Simulation summary

Q: What does r²SCAN give for LiCa<sub>2</sub>InGe<sub>2</sub> (Pnma, orthorhombic)?
A: The electron effective mass along b is 0.12 m0, the electron effective mass along the a axis is 1.3 m0 and the m<sub>e</sub>*[001] is 1.4 m0.

Task: estimate the r²SCAN result for Ca<sub>2</sub>Pd<sub>3</sub>P<sub>4</sub> (I4/mmm, tetragonal).
Answer: first-neighbor distance r(Pd–P) 2.39 Å, first-neighbor distance r(Ca–P) 3.03 Å and first-neighbor distance r(Ca–Pd) 3.15 Å

Task: estimate the r²SCAN result for Au<sub>2</sub>Zn<sub>3</sub> (P-3m1, trigonal).
Answer: reflectivity for light of wavelength 450 nm 61 %, reflectivity for light of wavelength 550 nm 64 %, reflectivity for light of wavelength 633 nm 61 % and reflectivity for light of wavelength 650 nm 60 %

Q: What does r²SCAN+rVV10 give for Ba<sub>4</sub>Bi<sub>2</sub>N (I4/mmm, tetragonal)?
A: The barium 5p occupation number per atom is 6.0, the occupied Ba 5p band centre relative to E<sub>F</sub> is -13.13 eV, the bismuth 6s occupation number per atom is 1.8, the occupied Bi 6s band centre relative to E<sub>F</sub> is -9.25 eV, the bismuth 6p occupation number per atom is 4.7 and the occupied Bi 6p band centre relative to E<sub>F</sub> is -0.70 eV.

Q: What does r²SCAN give for WMoB<sub>2</sub> (Pmc2<sub>1</sub>, orthorhombic)?
A: The volume is 10.3 Å³/atom.

Task: estimate the r²SCAN result for Pd<sub>2</sub>CuZn<sub>3</sub>Ga<sub>3</sub> (P-62m, hexagonal).
Answer: lightness (L*) 85, CIELAB a* 1, CIELAB b* -1 and CIELAB chroma 1

Q: What does HSE give for Ba2SnBiAs (P21/m)?
A: The calculated bandgap is 0.00 eV.

Task: estimate the r²SCAN result for K4OsO5 (C2).
Answer: Os-projected spin moment magnitude from a calculation with spin-orbit coupling 0.72 Bohr magnetons

Q: What does r²SCAN give for La<sub>2</sub>RuCu (P2<sub>1</sub>/m, monoclinic)?
A: The main component V<sub>zz</sub> of the EFG tensor at Ru is -6.52 ×10²¹ V/m², the η<sub>Q</sub>(Ru) is 0.44, the abs(C<sub>Q</sub>) for Ru is 72.5 MHz, the max. NQR freq. (Ru) is 21.0 MHz, the main component V<sub>zz</sub> of the EFG tensor at Cu is 5.54 ×10²¹ V/m² and the η<sub>Q</sub>(Cu) is 0.21.

Task: estimate the r²SCAN result for Zn<sub>2</sub>PtO<sub>4</sub> (Imma, orthorhombic).
Answer: CBM effective mass 0.47 m0

Task: estimate the r²SCAN+rVV10 result for C<sub>15</sub>H<sub>13</sub>NO<sub>2</sub> (P-1, triclinic).
Answer: formation enthalpy -0.04 eV/atom

Task: estimate the r²SCAN+U result for MgNi(TeO<sub>3</sub>)<sub>2</sub> (C2/c, monoclinic).
Answer: Ni-projected spin moment magnitude from a calculation with spin-orbit coupling 1.70 Bohr magnetons